hafnium oxide (HfO₂) (Pca2₁, #29), defect pair of H in an interstitial position and substitutional Y on the Hf site, defect charge +1, electron spin 1/2, point symmetry ~C1 / PBEsol on HSE06 geometries (remark: the electron may be partly the host's own) / net spin on all the H atoms 0.00 electrons / net spin on all the Hf atoms -0.03 electrons / net spin on all the O atoms 1.03 electrons / net spin on all the Y atoms 0.00 electrons